First-principles data

- CuPd₆Mn₂ (Fmmm): r²SCAN size of the Cu NMR quadrupolar coupling C_Q 8.51 MHz, highest Cu NQR frequency 4.35 MHz
- MnPuCl5 (C2/c): HSE06 computed minimum direct band gap 3.32 eV